First-principles data

| Compound | Space group | System | Functional | Remark | Energy of formation [eV/atom] |
|---|---|---|---|---|---|
| Cs-Rb-Ag-Bi compound CsRbAgBi | No. 11 | - | MACE-MPA-0 (machine-learned potential) | - | -0.32 |
| In2 Mg2 S3 Te2 | No. 164 | - | r²SCAN | doubtful: it includes the strain energy of another functional's geometry | -0.97 |
| molybdenum copper sulfide MoCu3S4 | No. 215 | - | PET-OMat-S (machine-learned potential) | - | -0.42 |
| indium copper bismuth antimonide In2Cu2BiSb | No. 115 | - | optB88-vdW | doubtful: it includes the strain energy of another functional's geometry | 0.08 |
| BaCa2GaO4F | I4/mcm | - | HSE06 | - | -2.93 |
| TaTiMo5Pd | Immm | - | r²SCAN | - | 0.01 |
| ZrPtS3Se | Pm | - | rev-vdW-DF2 | - | -0.98 |
| calcium manganese rhodium phosphide CaMnRhP2 | No. 119 | - | TM | doubtful: it includes the strain energy of another functional's geometry | -0.88 |
| strontium arsenide SrAs | No. 12 | - | optPBE-vdW | doubtful: it includes the strain energy of another functional's geometry | -0.97 |
| PdAg3Au3In5 | P3m1 | - | r²SCAN | - | -0.09 |
| As1 F6 Ir1 O2 | No. 65 | - | r2SCAN+D3(BJ) | - | -1.31 |
| strontium bismuth oxide SrBi2O4 | No. 12 | - | vdW-DF2 | doubtful: it includes the strain energy of another functional's geometry | -1.93 |
| mercury zinc telluride HgZn2Te3 | No. 8 | Cm order | LDA | doubtful: it includes the strain energy of another functional's geometry | -0.26 |
| Ag2 Ba2 S1 Se4 Zr1 | No. 8 | - | SevenNet-0 (machine-learned potential) | - | -1.30 |
| LuCoC2 | P4/nmm | - | AM05 | doubtful: it includes the strain energy of another functional's geometry | -0.35 |
| lanthanum yttriate | No. 148 | R-3 order with 56% unlike pairs | r²SCAN | - | -3.80 |